Calculated properties

Compound; Case; Functional; Remark; Quadrupole interaction constant C_Q of the ⁷¹Ga nucleus [MHz]
amorphous phase of InGaZnO₄ (3 K/ps quench); "Ga atom (bonded to 4 O; to 5 O without the defect; 3.31 Å from the defect) at an O vacancy holding one H (charge +1; as H on metal; the missing O was bonded to 1 In, 1 Ga and 2 Zn; nearest metals Zn at 1.7 Å, Zn at 1.8 Å, Ga at 2.1 Å, In at 3.0 Å and Zn at 3.2 Å)"; LAK on r2SCAN geometries; "such values missed their lab check; a learned potential made the glass; includes a lasting rearrangement of the glass"; 14.1